Computed values

Task: estimate the r2SCAN+rVV10 result for a film of cubic VN (100) on hexagonal Tm (10-10).
Answer: interfacial work of separation 3.01 J/m², shortest interfacial contact distance 2.19 angstrom and contact potential difference Φ(VN) − Φ(Tm) 0.174 eV

Q: What does r2SCAN+rVV10 give for a film of zinc-blende AlSb (110) on monoclinic Y2Si2O7 (110)?
A: The interfacial work of separation is 0.700 J/m², the shortest interfacial contact distance is 1.84 angstrom and the potential step due to the interface dipole is 1.30 eV.

Task: estimate the r2SCAN+rVV10 result for a film of zinc-blende ZnTe (110) on tetragonal MgH2 (110).
Answer: interfacial work of separation 0.340 J/m², shortest interfacial contact distance 1.71 angstrom and potential step due to the interface dipole 0.678 eV

Task: estimate the r2SCAN+rVV10 result for a film of rock-salt LiF (100) on rhombohedral NaLuS2 (10-14).
Answer: interfacial work of separation 0.455 J/m², shortest interfacial contact distance 2.32 angstrom and potential step due to the interface dipole -1.36 eV

Q: What does r2SCAN+rVV10 give for a film of cubic MgS (100) on cubic In2O3 (100)?
A: The interfacial work of separation is 0.928 J/m², the shortest interfacial contact distance is 1.89 angstrom and the potential step due to the interface dipole is -1.49 eV.

Q: What does r2SCAN+rVV10 give for a film of rock-salt MgO (100) on marcasite-type OsSb2 (101)?
A: The interfacial work of separation is 0.741 J/m², the shortest interfacial contact distance is 2.36 angstrom and the potential step due to the interface dipole is -1.81 eV.

Task: estimate the r2SCAN+rVV10 result for a film of cubic BaO (100) on cubic GaP (100).
Answer: interfacial work of separation 1.23 J/m², shortest interfacial contact distance 1.91 angstrom and potential step due to the interface dipole -3.14 eV

Q: What does r2SCAN+rVV10 give for a film of cubic LaNi2 (100) on rock-salt PaN (100)?
A: The interfacial work of separation is 2.63 J/m², the shortest interfacial contact distance is 2.01 angstrom and the contact potential difference Φ(LaNi2) − Φ(PaN) is 0.591 eV.

Task: estimate the r2SCAN+rVV10 result for a film of zinc-blende ZnTe (110) on tetragonal TeO2 (101).
Answer: interfacial work of separation 0.264 J/m², shortest interfacial contact distance 1.94 angstrom and potential step due to the interface dipole 0.587 eV

Q: What does r2SCAN+rVV10 give for Im-3m Ta(110) on Pm-3m SrTiO3(100) (remark: this method failed a lab check: work of separation)?
A: The interfacial work of separation is 3.03 J/m².

Task: estimate the r2SCAN+rVV10 result for a stack of two HgCdAsBr monolayers.
Answer: work of adhesion 0.362 J/m², shear stiffness per unit area 9.82 GPa/nm and vertical distance between the layers' facing surface atoms 0.217 angstrom

Q: What does r2SCAN+rVV10 give for a film of hexagonal Pt2Ge (10-10) on hexagonal BaAgP (10-10) (remark: this method failed a lab check: work of separation)?
A: The interfacial work of separation is 1.93 J/m².